First-principles data

DD-RSH-CAM run on silicon carbodiimide nitride (Aea2), Pd(i) finished: Pd–C nearest-neighbour bond length for charge -4 = 1.97 Å